PBE predicts that a neutral Si vacancy (10-fold site) in Si6 Ta2 Zr1 (space group C222) (36-atom supercell, elemental reference states) has a formation energy E_f of 2.62 eV.
PET-OMat-S (machine-learned potential) predicts that a neutral Hf vacancy in C1 Hf1 N1 Zr1 (space group R3m) (28-atom supercell, elemental reference states) has a formation energy E_f of 5.27 eV.
rVV10 predicts that a neutral Nb vacancy in Li2 Nb1 O6 Ta1 (space group R3) (40-atom supercell, elemental reference states) (remark: doubtful: it includes the strain energy of another functional's geometry) has a formation energy E_f of 16.75 eV.
PET-OMat-S (machine-learned potential) gives a neutral P antisite on the Sb site in Al6 As4 P1 Sb1 (space group P3m1) (48-atom supercell, elemental reference states) a formation energy E_f of -1.19 eV.
PET-OMat-S (machine-learned potential) predicts that a neutral Zr vacancy in Hf1 N2 Zr1 (space group P4/mmm) (32-atom supercell, elemental reference states) has a formation energy E_f of 2.64 eV.
r2SCAN gives a neutral Li-on-Al antisite in LiAlSi (space group P4/nmm) (24-atom cell, from the pure elements) (remark: doubtful) a formation energy E_f of 0.03 eV.
MACE-MPA-0 (machine-learned potential) predicts that a neutral Al vacancy in tetragonal gamma-lithium aluminate (32-atom supercell, elemental reference states) has a formation energy E_f of 12.96 eV.
PBE predicts that a neutral Sn vacancy in Ag3 Co3 Sn2 (space group R-3m) (32-atom supercell, elemental reference states) has a formation energy E_f of 1.91 eV.